{"compound": "monoclinic Ca2S3O3", "space_group": "C2", "method": "BEEF-vdW", "remark": "doubtful: the cell and its end members may not have kept one structure", "energy of mixing from CaO3 and CaS3 in the Aea2 structure [meV/atom]": -193.6}
{"compound": "orthorhombic CaSO2", "space_group": "Aea2", "method": "LDA", "remark": "doubtful: the cell and its end members may not have kept one structure", "energy of mixing from CaO3 and CaS3 in the Aea2 structure [meV/atom]": -552.7}